NbO(AsO4) in Pnma, orthorhombic | DD-r2SCANH with spin-orbit coupling | DD-r²SCANH Eg(min. direct) − Eg(fundamental) 0.00 eV
MgTiN2 in Fd-3m, cubic | DD-r2SCANH | DD-r²SCANH Eg(min. direct) − Eg(fundamental) 0.00 eV
Cd2HfSiO6 in P21/c | DD-r2SCANH with spin-orbit coupling | DD-r²SCANH Eg(min. direct) − Eg(fundamental) 0.00 eV
Sr3Ge2Sb4 in P2_1/c, monoclinic | DD-r2SCANH with spin-orbit coupling | DD-r²SCANH Eg(min. direct) − Eg(fundamental) 0.03 eV
Tl2Si3O7 in P-42_1m, tetragonal | DD-r2SCANH with spin-orbit coupling | DD-r²SCANH Eg(min. direct) − Eg(fundamental) 0.00 eV
Ge3MoTe3O2F16 in C2, monoclinic | DD-r2SCANH with spin-orbit coupling | DD-r²SCANH Eg(min. direct) − Eg(fundamental) 0.01 eV
Cs5RbPtTe2 in Pnma, orthorhombic | DD-r2SCANH with spin-orbit coupling | DD-r²SCANH Eg(min. direct) − Eg(fundamental) 0.02 eV
defect chalcopyrite mercury thiogallate | DD-r2SCANH with spin-orbit coupling | DD-r²SCANH Eg(min. direct) − Eg(fundamental) 0.00 eV
cubic aluminum arsenide | DD-r2SCANH with spin-orbit coupling | DD-r²SCANH Eg(min. direct) − Eg(fundamental) 0.87 eV
SbS2 in C2/m, monoclinic | DD-r2SCANH with spin-orbit coupling | DD-r²SCANH Eg(min. direct) − Eg(fundamental) 0.30 eV
CuAlGe2N4 in Pc, monoclinic | DD-r2SCANH with spin-orbit coupling | DD-r²SCANH Eg(min. direct) − Eg(fundamental) 0.00 eV
B7O2N5F2 in P2_1, monoclinic | DD-r2SCANH | DD-r²SCANH Eg(min. direct) − Eg(fundamental) 0.11 eV
NaCaSbO4 in Pbcn, orthorhombic | DD-r2SCANH with spin-orbit coupling | DD-r²SCANH Eg(min. direct) − Eg(fundamental) 0.00 eV
Hg9Zn11Se16S4 in I-4, tetragonal | DD-r2SCANH with spin-orbit coupling | DD-r²SCANH Eg(min. direct) − Eg(fundamental) 0.00 eV
LiNbO3-type zinc metagermanate in R3c, rhombohedral | DD-r2SCANH with spin-orbit coupling | DD-r²SCANH Eg(min. direct) − Eg(fundamental) 0.00 eV
GaAlSb2 in I-42d | DD-r2SCANH with spin-orbit coupling | DD-r²SCANH Eg(min. direct) − Eg(fundamental) 0.20 eV
Lu2O2(CN2) in P-3m1, trigonal | DD-r2SCANH with spin-orbit coupling | DD-r²SCANH Eg(min. direct) − Eg(fundamental) 0.00 eV
Zn2Sb(BO3)3 in P-3c1 | DD-r2SCANH with spin-orbit coupling | DD-r²SCANH Eg(min. direct) − Eg(fundamental) 0.53 eV
Ba2HoGaSe5 in Cmc2_1, orthorhombic | DD-r2SCANH (remark: 4f levels left out) | DD-r²SCANH Eg(min. direct) − Eg(fundamental) 0.00 eV
GeSi4C5 in I-4 | DD-r2SCANH with spin-orbit coupling | DD-r²SCANH Eg(min. direct) − Eg(fundamental) 0.61 eV
enargite-type copper thiophosphate | DD-r2SCANH with spin-orbit coupling | DD-r²SCANH Eg(min. direct) − Eg(fundamental) 0.09 eV
NaLuO2 in R-3m, rhombohedral | DD-r2SCANH with spin-orbit coupling | DD-r²SCANH Eg(min. direct) − Eg(fundamental) 0.00 eV
CsThSnP3 in Cmcm, orthorhombic | DD-r2SCANH with spin-orbit coupling | DD-r²SCANH Eg(min. direct) − Eg(fundamental) 0.00 eV
TiCdAl2As4 in I-4 | DD-r2SCANH with spin-orbit coupling | DD-r²SCANH Eg(min. direct) − Eg(fundamental) 0.25 eV
zinc phosphorus trisulfide (Zn2P2S6) in C2/m, monoclinic | DD-r2SCANH with spin-orbit coupling | DD-r²SCANH Eg(min. direct) − Eg(fundamental) 0.32 eV
CaLu2ZrSeS5 in Cm, monoclinic | DD-r2SCANH with spin-orbit coupling | DD-r²SCANH Eg(min. direct) − Eg(fundamental) 0.44 eV
HgBe2Te3 in Cc, monoclinic | DD-r2SCANH with spin-orbit coupling | DD-r²SCANH Eg(min. direct) − Eg(fundamental) 0.21 eV
Tl2TiO3 in Pnma, orthorhombic | DD-r2SCANH with spin-orbit coupling | DD-r²SCANH Eg(min. direct) − Eg(fundamental) 0.04 eV
Sr3PbSe4 in I4/mmm, tetragonal | DD-r2SCANH with spin-orbit coupling | DD-r²SCANH Eg(min. direct) − Eg(fundamental) 0.00 eV
GaSiTe in R-3m | DD-r2SCANH with spin-orbit coupling | DD-r²SCANH Eg(min. direct) − Eg(fundamental) 0.46 eV
BiOS in I4/mmm | DD-r2SCANH with spin-orbit coupling | DD-r²SCANH Eg(min. direct) − Eg(fundamental) 0.62 eV
ScAsO3 in R-3, rhombohedral | DD-r2SCANH with spin-orbit coupling | DD-r²SCANH Eg(min. direct) − Eg(fundamental) 0.73 eV